Calculated properties

r2SCAN+rVV10 run on potassium zinc telluride (K2ZnTe2) (Ibam, orthorhombic), (130) face finished: surface energy = 0.29 J/m2